Simulation summary

IrGe (Pnma) by r2SCAN -> calculated energy band gap 0.0 eV [lab value: band gap = 0 eV (B13, MnP type, a metal, no gap)]
V₂Sr₃Li₄N₆ (C2/m) by HSE06 -> calculated energy band gap 0.9 eV